Simulation summary

Task: estimate the r²SCAN result for CCo$_{2}$IrMg (P4/mmm).
Answer: DOS(E$_{F}$) (with SOC) 0.29 per eV per atom and cohesive energy including spin-orbit coupling 5.04 eV/atom

Q: What does r²SCAN give for Cl$_{2}$O$_{5}$Ra$_{3}$Tl$_{2}$ (I4/mmm)?
A: The DOS(E$_{F}$) (with SOC) is 0.07 per eV per atom.